{"formula": "Y-Ni-Hg compound Y3Ni2Hg3", "sg": "No. 189", "xc": "MACE-MPA-0 (machine-learned potential)", "lowest Γ-point phonon frequency excluding acoustic modes (imaginary reported as negative) [cm⁻¹]": 55.46}
{"formula": "hafnium chromium silicide (Hf2CrSi2)", "sg": "No. 12", "xc": "PET-OMat-S (machine-learned potential)", "lowest Γ-point phonon frequency excluding acoustic modes (imaginary reported as negative) [cm⁻¹]": 87.44}